crystal & system & functional & remark & result \\
\hline
free-standing ZrO2 slab (parent phase: antipolar orthorhombic Pbca, orientation: (001), cation layers: 6) & 2 oxygen per 53 Å² of each face exchanged for 2 fluorine apiece, indices for lattice parameters 10.1, 5.3 and 5.1 Å & LDA on r²SCAN+rVV10 geometries & not checked against measurements; the bare film is only metastable & reaction energy relative to the bare film per O replaced by 2 F, consuming HF and releasing H2O (negative if favorable) -3.069 eV \\
a free-standing (011) film of 8 cation layers cut from polar orthorhombic (Pca21) HfO2 & polar axis c, with 2 × (F⁻ added on the positive face and O replaced by F on the negative face) per 37 Å² cell & r²SCAN on r²SCAN+rVV10 geometries & not checked against measurements; includes the effect of the field from its faces' net charge; the bare film is only metastable; it may have no barrier to the lower form; only metastable & total-energy change from the pristine slab per charge pair introduced at the surfaces, with HF as reactant and H2O as product (negative = exothermic) -2.585 eV \\
free-standing (101) slab of polar orthorhombic (Pca21) Hf0.5Zr0.5O2 with 8 cation layers & 3 H2O adsorbed per side and 1 H⁺ moved to the negative side from the positive side for every 37 Å², alternately stacked Hf and Zr planes, polar direction parallel to c & r²SCAN on r²SCAN+rVV10 geometries & not checked against measurements; the bare film is only metastable & E_ads(H2O) per cell vs. the bare slab (negative = favourable) -9.647 eV \\